DFT results

r²SCAN+rVV10 predicts that Sc2CI2 (P-3c1) has a density of 5.00 g cm⁻³, an energy relative to competing phases of 30 meV/atom and an atomization energy per atom of 4.91 eV per atom.
DFT (r2SCAN) gives Na3FeCrV3O12 (Ia-3) an atomic volume of 11.6 A^3/atom.